compound, system, theory, remark, result
near-interface V_N–O defect in the Al₂O₃/GaN(0001) stack, "0.9 Å deep in GaN, interface 2, N-face (0001̄) GaN/Al₂O₃", HISS, one site in one model; a lower state of another sort isn't counted; not checked against measurements, energy gain upon attaching an isolated oxygen atom with the electron chemical potential at the VBM of GaN 5.53 eV
normal As-As bond with an extra O atom near the Al₂O₃/GaAs(001) interface with As termination, "in the GaAs, 1.0 Å away from interface 1 with Al₂O₃, top (001) face, arsenic termination", HISS, one site in one model; the passivant doesn't stay bonded at the defect; includes a wider rearrangement of the stack; not checked against measurements, "oxygen binding energy referenced to the isolated atom in the n-type limit (Fermi energy at the CBM of GaAs, positive if favorable) 6.30 eV"